We ran DFT (PBEsol) on neutral interstitial Cl in IrNaRb₂Cl₆ in I4/m (30-atom cell) and found that its M_tot per cell is 0.994 Bohr magnetons and its largest atomic spin magnetic moment is 0.169 Bohr magnetons.
When Hg incorporated on the Ga sublattice in GaMg₂PN₄ in Pmn2₁ (1 in 4) is calculated with r2SCAN+D3(BJ), the M_tot per cell is 1 Bohr magnetons and the largest atomic spin magnetic moment is 0.308 Bohr magnetons.
When Fe₂Te in P3̄m1 is calculated with BEEF-vdW, the density of states N(E) averaged over approximately EF ± 0.4 eV is 0.920 states/eV per atom, the near-EF spin polarization is -30.06 % and the largest atomic spin magnetic moment is 2.510 Bohr magnetons.
We ran HSE06 hybrid DFT on a neutral Al vacancy (site 2 of 3) in GaAl5P6 in R3 (48-atom cell, from the pure elements) and found that its energy of formation is 5.65 eV.
When LiLa2SbO6 in P21/c is calculated with HSE06 hybrid DFT, the calculated energy gap is 6.07 eV.
We ran HSE06 hybrid DFT on Au incorporated on the Zn sublattice (4-fold site) in VZn₂O₄ in Imma (1 in 8) and found that its calculated largest eigenvalue gap in the neighborhood of the Fermi level is 1.257 eV, its calculated energy gap between occupied and unoccupied states is 0.753 eV, its M_tot per cell is 3 Bohr magnetons and its largest atomic spin magnetic moment is 0.835 Bohr magnetons.
We ran EAM (force field) on Ag₃Ni₅ in Cmmm and found that its V/N is 13.8 Å³ per atom.
When a (110)-oriented surface of InAuSb in F4̄3m (7.1 Å film) is calculated with DFT-LDA (remark: doubtful: it includes the strain energy of another functional's geometry), the surface formation energy is 0.55 J/m2.